* wurtzite magnesium telluride, Sr substituting for Mg (Sr_{Mg}), 1 of 24 replaced: r2SCAN substitution energy -1.01 eV
* LaRhAl5 (P4/mmm), neutral H interstitial, 28-atom cell: HSE12s near-Fermi-level density of states (DOS, window half-width ≈ 0.4 eV) 0.248 states/eV per atom
* trigonal SSe3TaW (#156), neutral Ta vacancy (V_{Ta}) (next to 6 Se), 36 atoms/cell: r²SCAN+rVV10 mean outward displacement of first-shell atoms from the defect site -0.056 Å, largest displacement magnitude among host-lattice atoms 0.069 Å
* (100)-oriented tetragonal Ge3LaOs surface (#107), 13.2 Å thick film: HSE06 computed electronic band gap 0.00 eV
* orthorhombic BiCaIO2 (#63), N substituting for O (N_{O}), 1 of 12 replaced: HSE06 computed widest band gap in the vicinity of the Fermi level 1.911 eV, computed E_LUMO − E_HOMO 1.674 eV, cell spin magnetic moment 1 μ_B, largest local spin magnetic moment μ_spin 0.539 μ_B
* (100)-oriented tetragonal GeNSc3 surface (#127), 12.2 Å thick film: HSE06 computed electronic band gap 0.00 eV
* SrLaAg2Ge2 (P-3m1), neutral H interstitial, 24-atom cell, from the pure elements: BLYP (remark: doubtful: it includes the strain energy of another functional's geometry) formation enthalpy -0.17 eV
* (110)-oriented orthorhombic AsCZr3 surface (#63), 13.3 Å thick film: PBEsol surface energy σ 2.46 J/m^2
* triclinic F12NiTa2 (#2): HSE03 largest local spin magnetic moment μ_spin 1.810 μ_B
* trigonal AsRhTi (#157): HSE06 near-Fermi-level density of states (DOS, window half-width ≈ 0.4 eV) 0.436 states/eV per atom
* Ca2Ag (Pnma), (110) surface, 7.1 Å film: LDA (remark: doubtful: it includes the strain energy of another functional's geometry) surface energy σ 0.74 J/m^2
* (100)-oriented tetragonal CuInSn surface (#129), 11.2 Å thick film: r2SCAN workfunction 4.35 eV
* PdSc2Si2, thin (100)-oriented layer, approximately 13 Å thick, indexed in the unit cell of the ordered structure: MS1 workfunction 3.60 eV
* Y2NiP (Amm2), (110) surface, 8.3 Å film: PBEsol near-Fermi-level density of states (DOS, window half-width ≈ 0.2 eV) 0.655 states/eV per atom
* CuC2NH2Br, 2D sheet: HISS EA 3.26 eV
* monoclinic ordered Cs0.25K0.25Na2.5As (#12): MACE-MPA-0 (machine-learned potential) Hill-averaged shear modulus G_H 8.03 GPa, VRH Young's modulus 20.83 GPa, Γ-point frequency of the computational cell's topmost phonon branch 245.8 cm⁻¹, energy of mixing ΔE_mix (reference states: CsNa5As2 and KNa5As2, both in space group Immm) 3.267 meV per atom, Poisson's ratio (Voigt–Reuss–Hill average) 0.297, polycrystalline P-wave velocity 3.524 km/s